DFT results

Within GGA-PBE, ZnSe (#186) (on the lattice of ZnS) is found to have a mean distance to the nearest neighbour of 2.357 Å and a mean distance from the Se site to its 4 nearest neighbours of 2.359 Å. Within PBE+D3(BJ), WZrSe4 (#187) (on the lattice of WMoSe4) is found to have a mean distance to the nearest neighbour of 2.580 Å and a mean distance from the Zr site to its 6 nearest neighbours of 2.630 Å. ordered Pd2Ge0.5Si0.5 (#12) (-3.6% biaxial strain in the (001) plane, other dimensions held) was studied in GGA-PBEsol, where its mean distance to the nearest neighbour equals 2.397 Å, its shortest distance from Pd to its first shell of neighbours equals 2.383 Å and its longest distance from Pd to its first shell of neighbours equals 3.050 Å. ordered Sc0.6In0.4N (#139) (-3% biaxial strain in the (001) plane, other dimensions held) was studied in GGA-PBEsol, where its mean distance to the nearest neighbour equals 2.197 Å, its shortest distance from Sc to its first shell of neighbours equals 2.181 Å and its longest distance from Sc to its first shell of neighbours equals 2.291 Å. BiSb3SeTe5 (R3m) (+0.75% shear strain between [100] and [010]) was studied in PBE+D3(BJ), where its mean distance to the nearest neighbour equals 3.005 Å, its shortest distance from Bi to its first shell of neighbours equals 2.892 Å and its longest distance from Bi to its first shell of neighbours equals 3.215 Å. Pb2SbNbO6 (#25) (on the lattice of Pb2SbVO6) was studied in GGA-PBEsol (remark: doubtful: a control may not isolate what it is meant to, or may not be quite as described), where its mean distance to the nearest neighbour equals 2.039 Å. HgBa2CdO4 (P4/mmm) was studied in GGA-PBEsol, where its mean distance to the nearest neighbour equals 2.225 Å, its lattice constant a equals 4.221 Å, its lattice constant c equals 9.090 Å and its mean distance from the Cd site to its 4 nearest neighbours equals 2.110 Å. Hf2ZrSnO8 (#25) (on the lattice of Hf2ZrTiO8) was studied in GGA-PBEsol, where its mean distance to the nearest neighbour equals 2.040 Å and its mean distance from the Sn site to its 4 nearest neighbours equals 2.044 Å. BaTiGa4 (P6/mmm) was studied in GGA-PBEsol (remark: doubtful), where its mean distance to the nearest neighbour equals 2.724 Å, its lattice constant a equals 4.313 Å and its lattice constant c equals 7.853 Å. In2GaAl2Sb5 (#44) (+1.5% shear strain between [010] and [100]) was studied in GGA-PBE, where its mean distance to the nearest neighbour equals 2.724 Å, its shortest distance from In to its first shell of neighbours equals 2.833 Å and its longest distance from In to its first shell of neighbours equals 2.864 Å. Within GGA-PBEsol, Mg2ZrO4 (#74) (+3% uniaxial strain along [010], other dimensions held) is found to have a mean distance to the nearest neighbour of 2.058 Å, a shortest distance from O to its first shell of neighbours of 2.032 Å and a longest distance from O to its first shell of neighbours of 2.149 Å. Within GGA-PBEsol, a 2D slab of HgCl2 (on the lattice of CdCl2) is found to have a mean distance to the nearest neighbour of 2.665 Å, a height between the outermost atoms of 3.001 Å and a mean distance from the Hg site to its 6 nearest neighbours of 2.665 Å.